Simulation summary

- GaTlSSe in P6₃mc, No. 186, +3.6% uniaxial strain along [11-20]: PET-OMat-S+D3(BJ) (machine-learned potential) strain energy 5.273 meV/atom, applied uniaxial stress (σ > 0 for tension) 1.755 GPa
- layered perovskite VSr₂O₄, -0.75% biaxial strain in the (001) plane: CHGNet 0.3.0 (machine-learned potential) strain energy 0.712 meV/atom, average in-plane normal stress (+ tensile, − compressive) -1.062 GPa
- intermetallic VRhCoIr in Pmmm, No. 47, -1.6% biaxial strain in the (001) plane: PET-OMat-S (machine-learned potential) strain energy 9.234 meV/atom, average in-plane normal stress (+ tensile, − compressive) -7.405 GPa
- AlGa₃As₃Sb in R3m, No. 160, +2.4% biaxial strain in the (0001) plane: GFN1-xTB (tight binding) strain energy 9.558 meV/atom, average in-plane normal stress (+ tensile, − compressive) 2.494 GPa
- intermetallic Rh₃Co₁₃ in Cmm2, No. 35, -1% biaxial strain in the (010) plane: PBEsol (remark: doubtful) strain energy 3.796 meV/atom
- Hg₄Mg₃Se₂Te₅ in R3m, No. 160, +1.6% uniaxial strain along [0001]: r2SCAN strain energy 1.379 meV/atom, applied uniaxial stress (σ > 0 for tension) 0.862 GPa
- SiO₂ in P2₁/c, No. 14, -0.75% biaxial strain in the (100) plane: non-SCC DFTB (tight binding) strain energy 0.264 meV/atom, average in-plane normal stress (+ tensile, − compressive) -0.167 GPa
- SnGe₄Si₇ in P3m1, No. 156, +1.5% biaxial strain in the (0001) plane: r2SCAN strain energy 5.552 meV/atom, average in-plane normal stress (+ tensile, − compressive) 2.760 GPa
- Cu2ZnGeSe4 in Pmn21, -1.6% biaxial strain in the (100) plane: PET-OMAD-S (machine-learned potential) strain energy 3.952 meV/atom, average in-plane normal stress (+ tensile, − compressive) -1.826 GPa
- CaAuSb (calcium gold antimonide) in P6₃mc, No. 186, +2.4% biaxial strain in the (10-10) plane, other dimensions held: r2SCAN strain energy 9.675 meV/atom, average in-plane normal stress (+ tensile, − compressive) 2.468 GPa
- intermetallic TaCo₆Cu in P4/mmm, No. 123, +2% uniaxial strain along [001]: MACE-MPA-0 (machine-learned potential) strain energy 1.903 meV/atom, applied uniaxial stress (σ > 0 for tension) 2.890 GPa
- Co3Ir2Si5 in C2/m, -0.8% uniaxial strain along [100]: PET-MAD-S 1.6 (machine-learned potential) strain energy 0.542 meV/atom, applied uniaxial stress (σ > 0 for tension) -1.648 GPa
- intermetallic WMo₃ in P2/m, No. 10, +1.5% uniaxial strain along [001], other dimensions held: PET-OMat-S (machine-learned potential) strain energy 4.633 meV/atom, applied uniaxial stress (σ > 0 for tension) 6.105 GPa
- TiSnPt2S8 in C2/m, +1.6% uniaxial strain along [001]: r2SCAN strain energy 1.156 meV/atom, applied uniaxial stress (σ > 0 for tension) 1.176 GPa
- NbP₂ (niobium phosphide) in C2/m, No. 12, +2% biaxial strain in the (001) plane: optB88-vdW strain energy 10.87 meV/atom, average in-plane normal stress (+ tensile, − compressive) 5.080 GPa
- Al₄Ga₂N₃P₃ in Cm, No. 8, +2% biaxial strain in the (100) plane, other dimensions held: PBEsol strain energy 10.41 meV/atom, average in-plane normal stress (+ tensile, − compressive) 5.417 GPa
- CuPTe₃ in P4₂/mnm, No. 136, -1.5% biaxial strain in the (001) plane: MACE-MPA-0 (machine-learned potential) strain energy 0.796 meV/atom, average in-plane normal stress (+ tensile, − compressive) -0.315 GPa
- SnSi₄Ge₅ in Imm2, No. 44, +4.5% shear strain between [100] and [001]: PBEsol strain energy 8.733 meV/atom, shear component of the stress tensor 2.739 GPa
- CaSnO₃ (calcium tin oxide) in R3̄, No. 148, -3% biaxial strain in the (0001) plane: rigid-ion Morse (force field) strain energy 21.25 meV/atom, average in-plane normal stress (+ tensile, − compressive) -8.677 GPa
- TaW4Cr4 in I4/mmm, +1% biaxial strain in the (001) plane: MACE-MPA-0 (machine-learned potential) strain energy 4.484 meV/atom, average in-plane normal stress (+ tensile, − compressive) 4.921 GPa
- C₄H₈N₂O₄ in C2/m, No. 12, +3.6% shear strain between [100] and [010]: rVV10 strain energy 0.436 meV/atom, shear component of the stress tensor 0.416 GPa
- rhombohedral BN, +1.5% shear strain between [1-100] and [11-20]: GFN1-xTB (tight binding) strain energy 1.947 meV/atom, shear component of the stress tensor 4.497 GPa
- intermetallic CoPt₂Ni₉ in P3̄m1, No. 164, -1% biaxial strain in the (0001) plane: PET-OMat-S (machine-learned potential) strain energy 3.130 meV/atom, average in-plane normal stress (+ tensile, − compressive) -4.363 GPa
- CoPd4Ni2Cu in P4mm, +2% biaxial strain in the (001) plane: SevenNet-0 (machine-learned potential) strain energy 2.090 meV/atom, average in-plane normal stress (+ tensile, − compressive) 1.020 GPa